Q: What does r²SCAN give for Ga5PtPdCa (Imm2)?
A: The K0 is 90 GPa.

Task: estimate the r2SCAN+U result for MoBaF5 (C2/c).
Answer: K0 55 GPa

Q: What does r²SCAN give for MnPd10 (C2/m)?
A: The K0 is 176 GPa.

Q: What does r²SCAN give for ScIr2Si2 (I4/mmm)?
A: The K0 is 201 GPa.

Q: What does r²SCAN give for PdFe (P4/nmm)?
A: The K0 is 172 GPa.

Task: estimate the r²SCAN result for AlZnPt2Co2Ti2 (P-4m2).
Answer: K0 187 GPa

Task: estimate the r2SCAN+rVV10 result for BaCuSb (P-6m2).
Answer: K0 51 GPa

Q: What does r²SCAN give for YCr6Si6 (Amm2)?
A: The K0 is 89 GPa.

Task: estimate the r2SCAN+rVV10 result for Te (Pm-3m).
Answer: K0 57 GPa
Measurements on Te (P3121) find a bulk modulus of 23 GPa (measurement temperature between 1 and 300 K).

Q: What does r²SCAN give for RhRuYSi2 (I-4m2)?
A: The K0 is 164 GPa.

Task: estimate the r2SCAN+rVV10 result for TlK3Br4 (I4/mmm).
Answer: K0 19 GPa

Q: What does r²SCAN give for AgRhCa6Sr2 (Fm-3m)?
A: The K0 is 23 GPa.